crystal, symmetry, theory, remark, energy relative to the composition-weighted average of PdSe2 and PtSe2 in their Pbca forms [meV atom⁻¹]
PtPdSe4, P2_1/c, LDA+SOC, doubtful: it includes the strain energy of another functional's geometry, -2.360